Computed values

| compound | symmetry | theory | result |
|---|---|---|---|
| monoclinic CdCl₆NiRb | C2, no. 5 | r²SCAN+U+rVV10 | energy above hull 120 meV/atom; density 3.05 g/cm³ |
| tetragonal AuKO | I4/mmm, no. 139 | r2SCAN | volume 21.7 Å³/atom |